Computed values

amorphous InGaO_x (In/Ga = 1/5), O atom (bonded to 1 In and 2 Ga; 2.31 Å from the defect) at an O vacancy (charge +2; the missing O was bonded to 1 In and 2 Ga; nearest metals Ga at 1.7 Å, Ga at 2.3 Å, In at 2.5 Å, Ga at 3.0 Å and Ga at 3.2 Å) / LAK on r2SCAN geometries (remark: such values missed their lab check; a learned potential made the glass) / quadrupole coupling C_Q of ¹⁷O: 4.75 MHz